Crystal  Symmetry  Case  Functional  Remark  Highest optical phonon frequency at Γ [cm-1]
MoCo  Pm-3m  -  MACE-MPA-0 (machine-learned potential)  not the ground state; without LO-TO splitting  87
sulvanite Cu3VS4  P-43m  -  PBEsol  without LO-TO splitting  451
tetragonal Na4H3F  P4/mmm  +0.75% shear, axes [110] and [001]  BLYP+D3(BJ)  without LO-TO splitting  1009
trigonal ordered SnSSe0.5Te0.5  P3m1  -  PBE+D3  without LO-TO splitting  298